Q: What does r²SCAN give for SnRhY (P-62m, hexagonal)?
A: The G-modulus is 45 GPa and the Young's modulus E is 119 GPa.